Calculated properties

r²SCAN+rVV10 predicts that fluorite CaF₂(111) on a monoclinic ZnV₂O₆(001) substrate has an interfacial work of separation of 0.72 J/m2, a closest atomic contact across the interface of 2.05 Å and an interfacial dipole of -0.73 eV.
r²SCAN gives Sc in place of W at the interface of WSi2(110) on Si(001) (0.56×10¹⁴ per cm²) (remark: another sort of site lies lower; an idealized interface; this method failed its lab check) an energy to transfer the dopant from the WSi₂ interior to the interface of -0.62 eV and an electron barrier change due to interface doping, ΦBn(doped) − ΦBn(clean) of 0.05 eV.
r²SCAN+rVV10 with HSE06 band edges predicts that the Sb(0001)/La-terminated X1 oxyorthosilicate-type La₂SiO₅(010) interface has an Ec − EF at the interface of 2.96 eV.
r²SCAN+rVV10 gives P-3m1 TiTe2(0001) on F-43m ZnS(111)A a closest atomic contact across the interface of 2.96 Å and an interfacial dipole of -0.37 eV.
r²SCAN with HSE06 band edges predicts that a-Al₂O₃ with a crystalline Nb metal gate, with 4.5 O/nm² at the interface (remark: a learned potential made the glass; doubtful) has an EF − Ev at the interface of 4.295 eV.
r²SCAN gives ZrNi₂Si₂/Si(111) an interfacial energy σ of 1.33 J/m2.
r²SCAN gives Au(001)/InP(001) interface with Be on the In site (2D concentration of 1.43×10¹⁴ atoms per cm²) (remark: an idealized interface; this method failed its lab check on Si and Ge) a Schottky barrier height for electrons, φBn of 0.83 eV and a Schottky barrier height for holes of 0.20 eV.
r²SCAN+rVV10 gives trigonal Ca(OH)₂(0001) on a cubic TiN(100) substrate (remark: this method missed its lab check) a film material's bulk static relative permittivity normal to the interface of 4.34 and a bulk high-frequency dielectric constant of the film material along the film normal of 2.49.
HSE06+SOC gives GaAs0.9375P0.0625/GaAs0.625P0.375 on GaAs(110) a barrier height for electrons going from the first layer to the second layer of 0.101 eV, a barrier height for holes going from the first layer to the second layer of 0.099 eV, a theoretical band gap of the first layer of 1.349 eV and a theoretical band gap of the second layer of 1.548 eV.
a dielectric-dependent hybrid+SOC gives YScO3/BiGa0.5In0.5O3 on KTaO3(001) a barrier height for holes going from the first layer to the second layer of -0.557 eV, a theoretical band gap of the first layer of 6.529 eV and a theoretical band gap of the second layer of 3.719 eV.
r²SCAN+rVV10 predicts that P63/mmc Ti2AlN(0001) on Pm-3n Nb3Au(110) has an interfacial work of separation of 4.60 J/m2, a closest atomic contact across the interface of 2.64 Å and a CPD of 0.71 eV.
r²SCAN+rVV10 gives fcc Co(100) on a cubic LaZn(100) substrate an interfacial work of separation of 3.32 J/m2, a closest atomic contact across the interface of 2.40 Å and a CPD of 0.47 eV.
r²SCAN+rVV10 predicts that monoclinic Zn₂V₂O₇(021) on a triclinic In₄Sn₃O₁₂(100) substrate has an interfacial work of separation of 1.08 J/m2, a closest atomic contact across the interface of 1.91 Å and an interfacial dipole of 1.01 eV.
r²SCAN gives As in place of Si at the interface of TiN(111) on 4H-SiC(0001) (3.05×10¹⁴ per cm²) (remark: carriers limit the shift; a lone dopant may differ; an idealized interface; this method failed its lab check on Si and Ge) an electron barrier change due to interface doping, ΦBn(doped) − ΦBn(clean) of -1.34 eV.
r²SCAN+rVV10 predicts that P-62m Pd2Si(11-21) on P-6m2 WC(11-20) has an interfacial work of separation of 3.51 J/m2, a closest atomic contact across the interface of 1.88 Å and a CPD of 0.24 eV.
HSE06+SOC gives the junction between Ge and Si₀.₂₁₈₇₅Ge₀.₆₅₆₂₅Sn₀.₁₂₅, pseudomorphic on Ge(001) a barrier height for electrons going from the first layer to the second layer of 0.033 eV, a barrier height for holes going from the first layer to the second layer of -0.060 eV, a theoretical band gap of the first layer of 0.716 eV and a theoretical band gap of the second layer of 0.688 eV.